Computed values

At the transition-state theory on optB88-vdW//r²SCAN+rVV10 level, the reaction [C6H5N]H* + Hf(NMe2)4 → [C6H5N]Hf(NMe2)3* + HNMe2 (Hf(NMe2)4 = tetrakis(dimethylamido)hafnium) at a full inhibitor layer of aniline (bound by aniline + OH* → C6H6N* + H2O; 3.3 per nm²), less one molecule per cell, on hydroxyl-covered hexagonal La2O3(0001) (OH coverage 10.0 nm⁻²) (surface cell area 1.20 nm², p = 10 Pa) (remark: not checked against measurements; the slab has a lower form; the surface has many forms, and lower ones may exist; with estimated vibrations) shows a Arrhenius activation energy of the reaction from the adsorbed state (250 °C) of 1.16 eV, a log10 of the rate constant of the reaction from the adsorbed state in s⁻¹ (250 °C) of -0.5 and a log10 of the reaction probability per collision (250 °C) of -9.7.
At the transition-state theory on optB88-vdW//r²SCAN+rVV10 level, the reaction O-[C3H9Si]* + MoO2Cl2 → O-MoO2Cl* + [C3H9Si]Cl at a full inhibitor layer of (dimethylamino)trimethylsilane (bound by SiMe3(NMe2) + H* → SiC3H9* + C2H7N; 3.1 per nm²) on hydroxylated m-HfO2(-111) (2.3 terminal OH/nm², 2.3 bridging OH/nm²) (surface cell area 1.31 nm², p = 10 Pa) (remark: not checked against measurements; an unconfirmed saddle; with estimated vibrations) shows a Arrhenius activation energy of the reaction from the adsorbed state (400 °C) of 0.93 eV, a log10 of the rate constant of the reaction from the adsorbed state in s⁻¹ (400 °C) of 3.8, a log10 of the reverse rate constant in s⁻¹ (400 °C) of 1.0 and a log10 of the reaction probability per collision (400 °C) of -10.2.
According to transition-state theory on r²SCAN+rVV10, the reaction Si-H* + MoF6 → Si-F* + MoHF5 on β-Si3N4(0001) with 6.0 Si-H and 6.0 NH per nm² (1.50 nm² cell, gas at 10 Pa) (remark: this method missed its lab check on sticking probabilities; includes a rearrangement of the surface; the adsorbed molecule has a nearly broken bond) has a Arrhenius activation energy of the reaction from the adsorbed state (250 °C) of 2.10 eV, a log10 of the prefactor of the reaction from the adsorbed state in s⁻¹ (250 °C) of 11.4 and a log10 of the rate constant of the reaction from the adsorbed state in s⁻¹ (250 °C) of -8.9.
At the transition-state theory on r²SCAN+rVV10 level, the reaction Ru(EtCp)(NC4H4) → C11H12NRu* + H* (by C-H scission, on the surface's metal atoms; Ru(EtCp)(NC4H4) = (ethylcyclopentadienyl)(pyrrolyl)ruthenium) at a full inhibitor layer of aniline (bound by aniline → C6H6N* + ½ H2; 4.5 per nm²), less one molecule per cell, on clean TiN(100) (surface cell area 1.78 nm², p = 10 Pa) (remark: not checked against measurements; with estimated vibrations) shows a Arrhenius activation energy of the reaction from the adsorbed state (250 °C) of 0.94 eV, a log10 of the prefactor of the reaction from the adsorbed state in s⁻¹ (250 °C) of 13.1, a log10 of the rate constant of the reaction from the adsorbed state in s⁻¹ (250 °C) of 4.1 and a log10 of the reaction probability per collision (250 °C) of -9.0.
At the transition-state theory on optB88-vdW//r²SCAN+rVV10 level, the reaction [C4H9S]* + AlEt3 → Et* + [C4H9S]AlEt2 (AlEt3 = triethylaluminium) at a full inhibitor layer of butanethiol (bound by BuSH → C4H9S* + ½ H2; 6.1 per nm²) on clean Cu(111) (surface cell area 1.48 nm², p = 10 Pa) (remark: not checked against measurements; a higher saddle may lie on the way; a surface atom is drawn up, over an unknown barrier; an inhibitor lifts off the surface, over an unknown barrier; an unconfirmed saddle; with estimated vibrations) shows a Arrhenius activation energy of the reaction from the adsorbed state (250 °C) of 1.62 eV, a log10 of the rate constant of the reaction from the adsorbed state in s⁻¹ (250 °C) of -3.1, a log10 of the reverse rate constant in s⁻¹ (250 °C) of 9.5 and a log10 of the reaction probability per collision (250 °C) of -16.1.
At the transition-state theory on r²SCAN+rVV10 level, the reaction [C7H7N]H* + Hf(NMe2)4 → [C7H7N]Hf(NMe2)3* + HNMe2 (Hf(NMe2)4 = tetrakis(dimethylamido)hafnium) at a full inhibitor layer of p-toluidine (bound by toluidine → C7H8N* + ½ H2; 1.9 per nm²) on clean Ru(0001) (surface cell area 1.57 nm², p = 10 Pa) (remark: not checked against measurements; with estimated vibrations) shows a Arrhenius activation energy of the reaction from the adsorbed state (250 °C) of 0.73 eV, a log10 of the prefactor of the reaction from the adsorbed state in s⁻¹ (250 °C) of 8.6, a log10 of the rate constant of the reaction from the adsorbed state in s⁻¹ (250 °C) of 1.5, a log10 of the reverse rate constant in s⁻¹ (250 °C) of 7.1 and a log10 of the reaction probability per collision (250 °C) of -10.2.
At the transition-state theory on rev-vdW-DF2//r²SCAN+rVV10 level, the reaction O-H* + Cu(dmap)2 → O-Cu(dmap)* + Hdmap (Cu(dmap)2 = bis(1-dimethylamino-2-propoxo)copper) on methylated amorphous SiO2 with 2.8 Si-CH3/nm² and 1.4 OH/nm² (model of SiOCH) (surface cell area 1.45 nm², p = 10 Pa) (remark: this method missed its lab check on sticking probabilities; one patch of a glass that a learned potential made; the slab may have a lower form) shows a Arrhenius activation energy of the reaction from the adsorbed state (250 °C) of 0.51 eV, a log10 of the rate constant of the reaction from the adsorbed state in s⁻¹ (250 °C) of 7.8, a log10 of the reverse rate constant in s⁻¹ (250 °C) of 11.8 and a log10 of the reaction probability per collision (250 °C) of -0.4.
At the transition-state theory on rev-vdW-DF2//r²SCAN+rVV10 level, the reaction O-H* + MoCl5 → O-MoCl4* + HCl at a full inhibitor layer of benzoic acid (bound by PhCOOH + OH* → C7H5O2* + H2O; 4.5 per nm²), less one molecule per cell, on amorphous Al2O3 with 7.2 OH/nm² (surface cell area 1.11 nm², p = 10 Pa) (remark: not checked against measurements; an unconfirmed saddle; one patch of a glass that a learned potential made; other bonds change too; the slab has a lower form; with estimated vibrations) shows a Arrhenius activation energy of the reaction from the adsorbed state (400 °C) of 0.69 eV, a log10 of the rate constant of the reaction from the adsorbed state in s⁻¹ (400 °C) of 6.2, a log10 of the reverse rate constant in s⁻¹ (400 °C) of 7.6 and a log10 of the reaction probability per collision (400 °C) of -6.3.
According to transition-state theory on optB88-vdW//r²SCAN+rVV10, the reaction Hf(NMe2)4 → C8H23HfN4* + H* (by C-H scission; Hf(NMe2)4 = tetrakis(dimethylamido)hafnium) at a full inhibitor layer of phenol (bound by phenol → C6H5O* + ½ H2; 2.7 per nm²), less one molecule per cell, on bare W(110) (1.48 nm² cell, gas at 10 Pa) (remark: not checked against measurements; an unconfirmed saddle; its electronic state is in doubt; with estimated vibrations) has a Arrhenius activation energy of the reaction from the adsorbed state (250 °C) of 0.52 eV and a log10 of the rate constant of the reaction from the adsorbed state in s⁻¹ (250 °C) of 3.5.
At the transition-state theory on ωB97M-V//r²SCAN+rVV10 level, the reaction Mo(CO)6 → Mo(CO)5* + CO on (NH2 + H)/Si(100)-(2×1) (1 NH2 and 1 H per dimer, all NH2 on the same side of the row) (surface cell area 1.18 nm², p = 10 Pa) (remark: r2SCAN+rVV10 missed its lab check on sticking probabilities) shows a Arrhenius activation energy of the reaction from the adsorbed state (250 °C) of 1.46 eV, a log10 of the rate constant of the reaction from the adsorbed state in s⁻¹ (250 °C) of -1.1, a log10 of the reverse rate constant in s⁻¹ (250 °C) of 3.6 and a log10 of the reaction probability per collision (250 °C) of -13.5.
At the transition-state theory on r²SCAN+rVV10 level, the reaction Ru(EtCp)2 → C14H17Ru* + H* (by C-H scission, and then H2O leaves to the gas; Ru(EtCp)2 = bis(ethylcyclopentadienyl)ruthenium) at a full inhibitor layer of (dimethylamino)trimethylsilane (bound by SiMe3(NMe2) + H* → SiC3H9* + C2H7N; 2.8 per nm²), less one molecule per cell, on w-CoO(0001) with a bridging OH density of 5.7 × 10¹⁴ cm⁻² (Co native oxide model) (surface cell area 1.40 nm², p = 10 Pa) (remark: not checked against measurements; with estimated vibrations) shows a Arrhenius activation energy of the reaction from the adsorbed state (250 °C) of 0.69 eV, a log10 of the prefactor of the reaction from the adsorbed state in s⁻¹ (250 °C) of 12.6, a log10 of the rate constant of the reaction from the adsorbed state in s⁻¹ (250 °C) of 5.9, a log10 of the reverse rate constant in s⁻¹ (250 °C) of 11.7, a Arrhenius activation energy of desorption of the gaseous product (250 °C) of 0.70 eV and a log10 of the prefactor of desorption of the gaseous product in s⁻¹ (250 °C) of 17.1.
According to transition-state theory on rev-vdW-DF2//r²SCAN+rVV10, the reaction O-H* + MoO2Cl2 → O-MoO2Cl* + HCl at a full inhibitor layer of (dimethylamino)trimethylsilane (bound by SiMe3(NMe2) + H* → SiC3H9* + C2H7N; 3.3 per nm²), less one molecule per cell, on Si0.5Ge0.5(100) with OH on the Si end and H on the Ge end of each dimer, placed on alternate sides of the row (surface cell area 1.22 nm², p = 10 Pa) (remark: not checked against measurements; one random arrangement of the alloy; with estimated vibrations) has a Arrhenius activation energy of the reaction from the adsorbed state (400 °C) of 0.64 eV, a log10 of the rate constant of the reaction from the adsorbed state in s⁻¹ (400 °C) of 8.4, a log10 of the reverse rate constant in s⁻¹ (400 °C) of 10.9 and a log10 of the reaction probability per collision (400 °C) of -4.7.
According to transition-state theory on HSE06-D3(BJ)//r²SCAN+rVV10, the reaction Ru(C6H6)* + H2 → RuH(C6H6·H)* on hydroxylated monoclinic ZrO2(-111), with 4.5 bridging OH per nm², carrying the product of Ru(C6H6)(chd) → Ru(C6H6)* + chd (1.33 nm² cell, gas at 10 Pa) (remark: not checked against measurements; a lower path may exist; with estimated vibrations) has a Arrhenius activation energy of the reaction from the adsorbed state (250 °C) of 0.41 eV, a log10 of the rate constant of the reaction from the adsorbed state in s⁻¹ (250 °C) of 7.9 and a log10 of the forward rate per site in s⁻¹, ignoring the reverse reaction (250 °C) of -0.1.